Computed values

Q: What does DFT (r2SCAN) give for KHClI (#6)?
A: The static dielectric constant is 4.8.